Calculated properties

1. Rb₃AgMg₄Sb₄ [I4mm]: DFT-r2SCAN (remark: doubtful: the cell and its end members may not have kept one structure) mixing energy relative to RbMgSb and AgMgSb in the P4/nmm structure 29.32 meV per atom